Calculated properties

BiCY₃ (Cmmm), (130) facet by r2SCAN → surface formation energy 1.0 J m-2